DFT results

Compound & Symmetry & System & Method & Remark & Result \\
\hline
low-density amorphous InGaZnO$_4$ (5.53 g/cm³) & - & O atom (neighbours Ga at 1.86 Å (which has 5 O), Zn at 2.08 Å (5 O), In at 2.25 Å (5 O); 3.36 Å from the defect) at an O vacancy with one H 3.2 Å away (charge -1; as H on metal; the missing O was bonded to 3 In and 1 Ga; the metals nearest to the vacant site are Zn at 1.4 Å, In at 1.8 Å, In at 2.3 Å, Ga at 3.0 Å and Ga at 3.5 Å) & HSE06 ΔSCF on r2SCAN geometries & not checked against measurements; a learned potential made the glass; metals trap two of the electrons, and in HSE06 such forms are almost never as stable as charge +1; includes a lasting rearrangement of the glass; without the cell's charged background, about 0.2 eV higher per unit of positive charge & core-electron binding energy shift ΔCEBE of O 1s from the O mean in the defect-free film -1.30 eV \\
4H-SiC & P6$_3$mc, No. 186 & Ti on the Si site complexed with O in an interstitial position (Ti$_{Si}$–O$_{i}$), 4H polytype, charge 0, on the C site with 4 Si at 1.88 to 1.90 Å and the Si site with 4 C at 1.88 to 1.89 Å, atom: O with 1 C at 1.41 Å, 1 Si at 1.62 Å and 1 Ti at 1.91 Å, part of the defect & HSE06 ΔSCF on r2SCAN geometries & such values missed their lab check & O 1s core-level binding energy shift relative to substitutional O on the C site in charge state +2 -1.49 eV \\
corundum (Al$_2$O$_3$) & - & C on the O site complexed with Mg on the Al site (C$_{O}$–Mg$_{Al}$), charge +1, atom: O with 1 C at 1.59 Å, 2 Al at 1.87 to 1.98 Å and 1 Mg at 2.04 Å, 1.6 Å from the defect & PBEsol ΔSCF on r2SCAN geometries & such values missed their lab check & O 1s XPS chemical shift relative to the defect-free host 1.51 eV \\
amorphous HfO2 on amorphous In3GaZn2O8 & - & O atom (bonded to 1 Ga at 1.84 Å and 2 Hf at 2.07 to 2.25 Å; 2.6 Å from the defect's centre; 0.7 Å into the amorphous HfO2 from the interface) at an O vacancy (charge +2; 0.5 Å into the amorphous In3GaZn2O8 from the interface) in a stack & PBEsol ΔSCF on HSE06 geometries & atoms' shifts narrowly missed their lab check; one small model of the interface; includes a wider rearrangement of the stack & O 1s core-level shift relative to the same atom in the defect-free structure 0.54 eV; initial-state contribution to the O 1s core-level shift relative to the same atom without the defect 0.55 eV; O 1s ΔBE, final-state part (with defect minus without, same atom) -0.01 eV \\
monoclinic ZrO$_2$ & P2$_1$/c, No. 14 & Ge on the Zr site complexed with Ge on the Zr site (Ge$_{Zr}$–Ge$_{Zr}$), charge -2, atom: O with 1 Ge at 1.86 Å and 2 Zr at 2.20 to 2.24 Å, 1.9 Å from the defect & r2SCAN ΔSCF & such values missed their lab check & O 1s core-level shift relative to the same site in the perfect crystal -0.54 eV; O 1s binding energy minus its site-averaged value in the defect-free lattice -0.32 eV; initial-state component of the oxygen 1s XPS chemical shift, referenced to the same crystallographic site in the defect-free host -0.41 eV; final-state term of the O 1s CLS (referenced to the equivalent site in the defect-free bulk) -0.13 eV \\
TiN(001)/a-SiO$_2$/TiN(001) stack with 1.7 extra O atoms per nm² & - & O atom (bonded to 1 Si at 1.59 Å and 1 Ti at 1.88 Å with an angle of 148°; 3.2 Å from the defect's centre; 2.1 Å into the amorphous SiO2 from the electrode's outer plane) at O on N's site (in the electrode's outer plane) in a stack & LAK ΔSCF on r2SCAN geometries & atoms' shifts narrowly missed their lab check; one small model of the interface; the shift's zero is unsure by a few tenths of an eV & O 1s core-level shift relative to the mean binding energy 3 to 5.5 Å from the metal in defect-free amorphous SiO$_2$ -1.83 eV \\
Si$_4$O$_5$N$_2$/Si(001) interface & - & O atom (bonded to 2 Si at 1.62 to 1.65 Å with an angle of 168°; 4.4 Å from the defect's centre; 0.5 Å into the amorphous Si4O5N2 from the interface) at an O vacancy with added H (charge 0; spin moment 1 μB; 0.3 Å into the amorphous Si4O5N2 from the interface) in a stack & PBEsol ΔSCF on HSE06 geometries & atoms' shifts narrowly missed their lab check; one small model of the interface; the mean of any spin-split line & O 1s core-level shift with respect to the mean binding energy in the interior of a-Si$_4$O$_5$N$_2$ without the defect -0.80 eV \\
HfO$_2$/Si(001) interface & - & O atom (bonded to 3 Hf at 2.00 to 2.12 Å; 2.6 Å from the defect's centre; 3.8 Å into the amorphous HfO2 from the interface) at an O vacancy (charge 0; 3.2 Å into the amorphous HfO2 from the interface) in a stack & HSE06 ΔSCF & atoms' shifts narrowly missed their lab check; one small model of the interface & O 1s core-level shift with respect to the mean binding energy in the interior of a-HfO$_2$ without the defect 0.33 eV \\
amorphous GaZnO_x (Ga/Zn = 1/2) & - & O atom (neighbours Ga at 1.84 Å (which has 4 O), Zn at 1.89 Å (4 O), Zn at 1.92 Å (4 O); H at 2.26 Å; 2.26 Å from the defect) at interstitial H (charge -1; as H on metal; nearest metals Ga at 1.5 Å, Ga at 2.6 Å, Zn at 2.9 Å, Zn at 3.0 Å and Ga at 3.1 Å) & r2SCAN ΔSCF & not checked against measurements; a learned potential made the glass; usually not the lowest form at this charge; includes a lasting rearrangement of the glass; without the cell's charged background, about 0.2 eV higher per unit of positive charge & core-electron binding energy shift ΔCEBE of O 1s from the O mean in the defect-free film -0.44 eV \\
a-HfO$_2$-coated a-InGa$_3$Zn$_2$O$_8$ & - & O atom (bonded to 3 Hf at 2.05 to 2.21 Å; 3.1 Å from the defect's centre; 3.4 Å into the amorphous HfO2 from the interface) at an O vacancy with added 2 F (charge 0; 1.4 Å into the amorphous HfO2 from the interface) in a stack & HSE06 ΔSCF & atoms' shifts narrowly missed their lab check; one small model of the interface; includes a wider rearrangement of the stack & O 1s core-level shift with respect to the mean binding energy in the interior of a-HfO$_2$ without the defect -0.46 eV \\
amorphous InZnO_x (In/Zn = 1/2) & - & O atom (neighbours Zn at 1.97 Å (which has 4 O), Zn at 2.08 Å (5 O), In at 2.17 Å (6 O), Zn at 2.37 Å (4 O); 2.57 Å from the defect) at interstitial H (charge -1; as H on metal; nearest metals Zn at 1.6 Å, In at 1.8 Å, Zn at 2.3 Å, Zn at 3.3 Å and In at 3.4 Å) & LAK ΔSCF on r2SCAN geometries & not checked against measurements; a learned potential made the glass; usually not the lowest form at this charge; without the cell's charged background, about 0.2 eV higher per unit of positive charge & core-electron binding energy shift ΔCEBE of O 1s from the O mean in the defect-free film -0.68 eV \\
amorphous Ga-Zn oxide (Ga:Zn = 2:1) & - & O atom (of a hydroxyl; neighbours Zn at 2.03 Å (which has 4 O), Ga at 2.09 Å (5 O), Zn at 2.09 Å (4 O); H at 0.973 Å; 0.97 Å from the defect) at interstitial H (charge +1; as a hydroxyl; nearest metals Ga at 2.3 Å, Zn at 2.5 Å, Zn at 2.5 Å, Ga at 2.9 Å and Ga at 3.1 Å) & r2SCAN ΔSCF & a learned potential made the glass; without the cell's charged background, about 0.2 eV higher per unit of positive charge & core-electron binding energy shift ΔCEBE of O 1s from the O mean in the defect-free film 1.84 eV \\